First-principles data

| Formula | System | Functional | Remark | Bond distance of the new Cl–Al bond in the final state [angstrom] |
|---|---|---|---|---|
| AlOF in the amorphous phase | ligand transfer F* + GaCl3 → Cl* + GaFCl2, which hands Cl to a top Al atom (originally bonded to 4 F and 2 O), cell area 1.39 nm² | r2SCAN+rVV10 | one site of one small amorphous model; the starting site has a lower form | 2.60 |